Simulation summary

When a (001)-oriented surface of orthorhombic Ce2Ni2Zn in Immm, #71 is calculated with r2SCAN, the surface energy γ is 1.1 J/m^2.